Computed values

The (001) surface of Sc2AlN3 (space group Immm) (9.2 Å film) was studied in DFT (PBEsol), where its ionisation energy equals 3.34 eV.
the rutile germanium oxide (101) surface (space group P4₂/mnm) (9.7 Å film) was studied in PBE+D3(BJ), where its ionisation energy equals 7.15 eV.
Within DFT-LDA, a film, in (11-20) orientation, of cadmium(II) sulfide (about 8 Å thick) is found to have an ionisation energy of 6.33 eV.
Within DFT (PBE), the Ga₂AlInP₄ (010) surface (space group Cm) (5.9 Å film) is found to have an ionisation energy of 5.63 eV.